Calculated properties

ωB97X-D3(BJ) predicts that the initial complex of InCl₃ with SiH(CH₃)₃ on the gas-phase ligand-exchange pathway to InHCl₂ + SiCl(CH₃)₃ (singlet) has a d(In–Cl) for the bond broken by the reaction of 2.32 angstrom, an In–Cl Mayer BO (bond cleaved in the reaction) of 0.95, a d(Si–H) for the bond broken by the reaction of 1.54 angstrom, a Si–H Mayer BO (bond cleaved in the reaction) of 0.67, an In–H separation for the bond created by the reaction of 1.98 angstrom and a Mayer bond order for the indium–hydrogen bond established in the course of the reaction of 0.25.